single Cu adatom on Ru(0001) with 0.25 ML Sn substituted into the top layer; PBEsol (remark: the added element's arrangement is assumed); adatom–Ru bond length (shortest) at the most stable site: 2.51 angstrom; height h at the preferred adsorption site, above the top atom of the clean surface: 1.42 angstrom; Bader charge q in the most favorable site: 0.02 e; adatom spin moment magnitude (Hirshfeld) at the preferred adsorption site: 0.00 μ_B
clean tungsten (110) surface, triethylaluminium adsorbed, 1.13 nm² cell; transition-state theory on r2SCAN+rVV10 (remark: a lower, reacted state exists); k_B T² d ln k_des/dT for molecular desorption at 250 °C: 2.74 eV; log10 of the attempt frequency for molecular desorption in s⁻¹ at 250 °C: 20.1; log10 of the first-order rate constant for molecular desorption in s⁻¹ at 150 °C: -12.6; log10 of the first-order rate constant for molecular desorption in s⁻¹ at 250 °C: -6.3; log10 of the first-order rate constant for molecular desorption in s⁻¹ at 350 °C: -2.1; log10 of the first-order rate constant for molecular desorption in s⁻¹ at 450 °C: 0.9
amorphous In-Ga-Zn oxide (In:Ga:Zn = 2:1:1), Ga atom (bonded to 6 O; 3.95 Å from the defect) at an O vacancy holding two H (charge 0; as two H on metals; the missing O was bonded to 1 In, 1 Ga and 2 Zn; nearest metals In at 1.9 Å, Ga at 2.0 Å, Zn at 2.1 Å, Zn at 2.2 Å and Zn at 3.6 Å); LAK on r2SCAN geometries (remark: such values missed their lab check; a learned potential made the glass); NQCC C_Q for Ga-71: -15.6 MHz
aqueous reaction with reactants NH3 and Ge(OH)3(OSiH3) and products SiH3(OH) and Ge(OH)3(NH2), undissociated molecules at 1 mol/L in pure water, no explicit solvent; DLPNO-CCSD(T)/CBS//B3LYP-D4 plus ωB97M-V/SMD solvation (remark: checked against only a few measurements); Gibbs free energy change for the reaction at 25 °C: 22.8 kJ mol⁻¹
helium–barium neutral-atom pair in isolation, lowest electronic state found, relative to the separate atoms; scalar-relativistic r2SCAN (remark: not checked against measurements); interatomic potential at 0.35 Å: 672.2 eV; interatomic potential at 0.4 Å: 488.4 eV; interatomic potential at 0.45 Å: 366.6 eV; interatomic potential at 0.5 Å: 281.6 eV; interatomic potential at 0.6 Å: 172.0 eV; interatomic potential at 0.7 Å: 107.9 eV
CaF2 [Fm-3m], fluorite-type structure, in shear on (111) along [11-2], other stresses relaxed; r2SCAN (remark: past the first instability in r2SCAN); relative volume change at 28% shear strain: 5.6 %
a-InGaZnO4 model prepared by cooling at 270 K/ps, O atom (bonded to 2 Ga and 1 Zn; 3.62 Å from the defect) at an O vacancy holding one H (charge -1; as H on metal; the missing O was bonded to 1 In and 3 Zn; nearest metals In at 1.6 Å, In at 1.8 Å, Zn at 2.0 Å, Zn at 3.6 Å and In at 3.9 Å); LAK on r2SCAN geometries (remark: such values missed their lab check; a learned potential made the glass; metals trap two of the electrons, and in HSE06 such forms are almost never as stable as charge +1; includes a lasting rearrangement of the glass); ¹⁷O quadrupole coupling constant (C_Q): 3.56 MHz
exchange reaction GeH4(g) + Zn(C2H5)2(g) → GeH3CH2CH3(g) + ZnH(C2H5)(g); ωB97M-V//ωB97X-D3(BJ) (remark: not checked against measurements); 298 K reaction enthalpy: -12.5 kJ mol⁻¹; reaction Gibbs free energy (T = 100 °C, p = 1 bar): -18.8 kJ mol⁻¹; reaction Gibbs free energy (T = 200 °C, p = 1 bar): -21.4 kJ mol⁻¹; reaction Gibbs free energy (T = 300 °C, p = 1 bar): -24.1 kJ mol⁻¹; reaction Gibbs free energy (T = 400 °C, p = 1 bar): -27.0 kJ mol⁻¹
amorphous gallium zinc oxide with an atomic Ga:Zn ratio of 1:1, Ga atom (bonded to 4 O; 3.94 Å from the defect) at an O vacancy holding two H (charge 0; as two H on metals; the missing O was bonded to 2 Ga and 1 Zn; nearest metals Ga at 1.8 Å, Zn at 1.9 Å, Ga at 2.2 Å, Zn at 3.2 Å and Ga at 3.2 Å); LAK on r2SCAN geometries (remark: such values missed their lab check; a learned potential made the glass); NQCC C_Q for Ga-71: 20.9 MHz
AlN(0001) with a mixed 3:1 NH2:NH3 termination, one group on every top Al atom, reaction N-H* + MoOCl4 → N-MoOCl3* + HCl, 1.00 nm² cell; optB88-vdW//r2SCAN+rVV10 (remark: not checked against measurements; other bonds change too; the polar slab has an unscreened field); ΔE_rxn (separated reactants → separated products): -0.67 eV
Ti(cyclo[CCHCHCHCHCH]) adsorbed on Si/Ti-terminated Ti5Si3(0001); rev-vdW-DF2 (remark: this method missed its lab check; the program warned about an electronic state); formation energy, ΔE_form, using solid Ti, CH4 gas and H2 gas as references: 4.59 eV
thermal ALD of CoSi on Co/Si-terminated CoSi(100) from Co2(CO)8, then SiH2I2, doses: 10 Pa for 2 s then 100 Pa for 10 s, with 5 s purges; a mean-field microkinetic model on optB88-vdW//rev-vdW-DF2 (worse than guessing on published processes) (remark: this model missed its lab check; growth from the precursor alone may be false; the model has no sink for the precursor's carbon, so any that stays limits growth; some by-products' volatility is assumed; unlimited, CVD-like growth from an endless supply of gas, off the film's composition, with solid C favoured); net growth per cycle (GPC) of Co at 200 °C: 7.1 atoms/nm²; net growth per cycle (GPC) of Si at 200 °C: 14 atoms/nm²; net growth per cycle (GPC) of Co at 300 °C: 4800 atoms/nm²; net growth per cycle (GPC) of Si at 300 °C: 9600 atoms/nm²; net growth per cycle (GPC) of Co at 400 °C: 160000 atoms/nm²; net growth per cycle (GPC) of Si at 400 °C: 310000 atoms/nm²